PBEsol, with HSE06's band energies predicts that 6R-PbI2 in R-3m, No. 166 (carriers: holes) has an acoustic scattering fraction of the p-type resistivity ρ_ac/ρ (nearest 5%) of 5 % and a hole density-of-states effective mass (HSE06 bands) of 0.61 m0. PBEsol, with HSE06's band energies predicts that BeICl in P4_2/nmc, No. 137 (carriers: holes) has an acoustic scattering fraction of the p-type resistivity ρ_ac/ρ (nearest 5%) of 0.0 % and a hole density-of-states effective mass (HSE06 bands) of 3.74 m0.